According to SOGGA, the (11-20) surface of InGa3PAs3 (R3m) (10.1 Å film) has an E_vac − E_CBM of 4.1 eV.
At the r2SCAN meta-GGA level, Li substituting for Mg in MgPtGa3 (I4mm) (20% Li) shows a density of states N(E) averaged over approximately EF ± 0.4 eV of 0.352 states/eV per atom.
According to DFT-LDA, a neutral vacant aluminum site (site 1 of 3) in Al3In2BAs6 (Cm, no. 8) (relative to the pure elements, supercell of 36 atoms) has a formation enthalpy of 3.5 eV.
At the DFT-LDA level, InCr4GeC2 (P-6m2, no. 187) shows a density of states N(E) averaged over approximately EF ± 0.4 eV of 1.008 states/eV per atom.
At the HSE06 hybrid DFT level, Hf3La4O12 (R-3, no. 148) shows a calculated band gap of 6.0 eV.
At the r2SCAN meta-GGA level, Al3CoTi4 (0 1 0) (Cm, no. 8) (film 4.5 angstroms in thickness) shows a magnetic moment per atom of 0.6 Bohr magnetons per atom.
According to vdW-DF3-opt1, Al4InZn3La2 (P-4m2, no. 115) has a density of states N(E) averaged over approximately EF ± 0.4 eV of 0.284 states/eV per atom.
At the r2SCAN meta-GGA level, an antimony atom occupying a selenium lattice site (site 2 of 2) in Zn6SSe2Te3 (Cm, no. 8) (on 1 of 4 sublattice sites) (remark: doubtful) shows a net spin magnetic moment per cell of 0.333 μ_B and a highest spin magnetic moment among all atomic sites of 0.086 μ_B.
According to r2SCAN meta-GGA, Co substituting for Ni in Li2NiIn (F-43m) (25% Co) has a density of states N(E) averaged over approximately EF ± 0.4 eV of 0.486 states/eV per atom, a degree of spin polarisation around EF of -5.73 %, a net spin magnetic moment per cell of 1.233 μ_B and a highest spin magnetic moment among all atomic sites of 1.771 μ_B.
According to DFT (PBEsol), TiGe2 (P6222, no. 180) has a density of states N(E) averaged over approximately EF ± 0.4 eV of 0.450 states/eV per atom.
At the optB88-vdW level, a phosphorus atom occupying a germanium lattice site in GeSi4 (I41/a, no. 88) (on 1 of 8 sublattice sites) (remark: doubtful: it includes the strain energy of another functional's geometry) shows a substitutional energy of 0.4 eV.
According to DFT (PBEsol), MoGeSi (1 0 1) (P4/nmm, no. 129) (film 12.4 angstroms in thickness) has a surface formation energy of 2.2 J m⁻².
According to BLYP, C substituting for B (site 3 of 4) in FeCo2NiB4 (Pm) (1 in 16) (remark: doubtful: it includes the strain energy of another functional's geometry) has a substitutional energy of 2.0 eV.
According to DFT (PBEsol), an indium atom occupying a tin lattice site in Sn2Pd9Pt (P4/mmm, no. 123) (on 1 of 4 sublattice sites) has a density of states N(E) averaged over approximately EF ± 0.4 eV of 0.953 states/eV per atom.
According to HSE06 hybrid DFT, Na3Ca3Sb2Bi (P-62m, no. 189) has a volume per atom of 29 Å³ per atom.
According to DFT (PBEsol), RuIr2Cu2Al4 (I-4m2) has a volume per atom of 16 Å³ per atom.
At the DFT (PBEsol) level, a neutral In-on-Er antisite in ErPd2In (Fm-3m) (32-atom cell) shows a degree of spin polarisation around EF of -68.41 %, a net spin magnetic moment per cell of 18.54 μ_B and a highest spin magnetic moment among all atomic sites of 2.603 μ_B.
At the DFT (PBEsol) level, Zn2AgPd8 (C2/m, no. 12) shows a lowest q = 0 optical phonon frequency ν_opt (minus sign if imaginary) of 87.11 cm^-1.
At the rSCAN level, hexagonal La2O3 (10-11) (P-3m1, no. 164) (film 11.8 angstroms in thickness) (remark: doubtful: it includes the strain energy of another functional's geometry) shows a surface formation energy of 1.3 J m⁻².
At the r2SCAN+SOC level, a neutral phosphorus-on-ruthenium antisite defect (4-fold site) in Ru6ZrP4 (P-6m2, no. 187) (33-atom host supercell) shows a density of states N(E) averaged over approximately EF ± 0.4 eV of 0.389 states/eV per atom.
At the PET-OMat-S (machine-learned potential) level, IrCo2MoTi2Si3 (Pm, no. 6) shows a ΔEf of -0.7 eV per atom.
According to r2SCAN+rVV10, VFe6Ga (P4/mmm) (remark: doubtful) has a density of states N(E) averaged over approximately EF ± 0.4 eV of 0.600 states/eV per atom, a degree of spin polarisation around EF of -25.57 % and a highest spin magnetic moment among all atomic sites of 2.704 μ_B.
According to PBEsol+DMFT, Ga3Fe (P42/mnm, no. 136) has a largest paramagnetic-state d-shell local moment at long times of 0.017 μ_B and a largest instantaneous d-shell magnetic moment of 1.639 μ_B.
At the PET-OMat-S (machine-learned potential) level, NiPd3Si3Ge (Pm, no. 6) shows a volume per atom of 15 Å³ per atom.
At the HSE06 hybrid DFT level, a gold atom occupying a rhodium lattice site in CoRh3 (P63/mmc, no. 194) (on 1 of 18 sublattice sites) (remark: doubtful: it includes the strain energy of another functional's geometry) shows a substitutional energy of -0.5 eV.
According to r2SCAN meta-GGA, Be2STe (I-42d, no. 122) has a lattice parameter along the a axis of 5.273 Å and a unit-cell parameter c of 10.50 Å.
According to r2SCAN meta-GGA, a neutral vacant gold site (site 4 of 7) in Au14MnGe (Amm2, no. 38) (32-atom host supercell) has a density of states N(E) averaged over approximately EF ± 0.4 eV of 0.338 states/eV per atom, a degree of spin polarisation around EF of -6.57 % and a highest spin magnetic moment among all atomic sites of 4.391 μ_B.
According to DFT (PBEsol), a (10-10) slab of AgZr2Sc6 (≈15-Å-thick layer with the outermost Sc substituted by Lu, indices in the ordered crystal's lattice basis) has a mean distance to the closest neighbouring atom of 2.934 Å, a height difference Δz between the highest and lowest atoms of 12.99 Å and a minimum distance d_min from a substitution site to any atom in the rest of the slab of 3.101 Å.
According to r2SCAN meta-GGA, Al2ZnSiN4 (I-42m, no. 121) has a volume per atom of 10 Å³ per atom.
According to r2SCAN meta-GGA, a molybdenum atom occupying an antimony lattice site in Cd2YSbO6 (R3, no. 146) (on 1 of 4 sublattice sites) (remark: doubtful: the run may have ended in a false, metastable or unconverged electronic or spin state) has a calculated largest energy gap near the Fermi level of 2.539 eV and a calculated gap between the highest occupied and lowest unoccupied levels of 0.000 eV.
According to SevenNet-0 (machine-learned potential), Sn2Al2GaRhSc3 (Amm2, no. 38) has a ΘD (elastic) of 211.7 K.
According to HSE06 hybrid DFT, a sulfur atom occupying a chlorine lattice site (2-fold site) in MnKCl3 (I4/mcm, no. 140) (on 1 of 24 sublattice sites) has a lattice parameter along the a axis of 6.990 Å, a unit-cell parameter c of 10.22 Å, a ⟨dNN⟩ (dopant site, 2-fold coordination) of 2.518 Å and a per-atom volume change ΔV/V0 of -0.745 %.